Simulation summary

crystal & system & functional & remark & C–O bond distance in the adsorbate [Å] \\
\hline
RhCp(CO)2 adsorbed on Rh(211) precovered with 11.2 H per nm² & 1.78 nm² cell & rev-vdW-DF2 & an adsorbate's ring lies on the surface, and has nearly left its metal & 1.18 \\